At the DFT (r2SCAN) level, the cerium palladium germanide CePd₅Ge₃ in No. 62 shows a Fermi-level DOS projected onto Ce 5d orbitals (per eV per Ce atom) of 0.61, a Fermi-level DOS projected onto Ce 4f orbitals (per eV per Ce atom) of 0.53, a Fermi-level DOS projected onto Pd 4d orbitals (per eV per Pd atom) of 0.22, a Fermi-level DOS projected onto Ge 4s orbitals (per eV per Ge atom) of 0.024 and a Fermi-level DOS projected onto Ge 4p orbitals (per eV per Ge atom) of 0.40.
At the DFT (r2SCAN) level, the yttrium magnesium selenide YMgSe₂ in No. 160 shows a Fermi-level DOS projected onto Y 4d orbitals (per eV per Y atom) of 0.25 and a Fermi-level DOS projected onto Se 4p orbitals (per eV per Se atom) of 0.016.
At the r2SCAN+rVV10 level, Rb4Ce3ThS8 in R-3m shows a Fermi-level DOS projected onto Ce 5d orbitals (per eV per Ce atom) of 0.72, a Fermi-level DOS projected onto Ce 4f orbitals (per eV per Ce atom) of 1.85, a Fermi-level DOS projected onto Th 6d orbitals (per eV per Th atom) of 1.07, a Fermi-level DOS projected onto Th 5f orbitals (per eV per Th atom) of 0.20 and a Fermi-level DOS projected onto S 3p orbitals (per eV per S atom) of 0.048.
According to r2SCAN+rVV10, SrBi₂ intermetallic in No. 11 has a Fermi-level DOS projected onto Sr 4d orbitals (per eV per Sr atom) of 0.097, a Fermi-level DOS projected onto Bi 6s orbitals (per eV per Bi atom) of 0.022 and a Fermi-level DOS projected onto Bi 6p orbitals (per eV per Bi atom) of 0.25.
At the DFT (r2SCAN) level, IrGa₂Sn intermetallic in No. 63 shows a Fermi-level DOS projected onto Ir 5d orbitals (per eV per Ir atom) of 0.27, a Fermi-level DOS projected onto Ga 4s orbitals (per eV per Ga atom) of 0.039, a Fermi-level DOS projected onto Ga 4p orbitals (per eV per Ga atom) of 0.23, a Fermi-level DOS projected onto Sn 5s orbitals (per eV per Sn atom) of 0.072 and a Fermi-level DOS projected onto Sn 5p orbitals (per eV per Sn atom) of 0.20.
At the DFT (r2SCAN) level, YMg5 in P-62m shows a Fermi-level DOS projected onto Y 4d orbitals (per eV per Y atom) of 1.21.
According to DFT (r2SCAN), Nb4W2Ga3C3 in C2/c has a Fermi-level DOS projected onto Nb 4d orbitals (per eV per Nb atom) of 0.60, a Fermi-level DOS projected onto W 5d orbitals (per eV per W atom) of 0.71, a Fermi-level DOS projected onto Ga 4s orbitals (per eV per Ga atom) of 0.044, a Fermi-level DOS projected onto Ga 4p orbitals (per eV per Ga atom) of 0.14 and a Fermi-level DOS projected onto C 2p orbitals (per eV per C atom) of 0.083.
According to DFT (r2SCAN), BaCu5As3 in Cmcm has a Fermi-level DOS projected onto Ba 5d orbitals (per eV per Ba atom) of 0.20, a Fermi-level DOS projected onto Cu 3d orbitals (per eV per Cu atom) of 0.19, a Fermi-level DOS projected onto As 4s orbitals (per eV per As atom) of 0.037 and a Fermi-level DOS projected onto As 4p orbitals (per eV per As atom) of 0.56.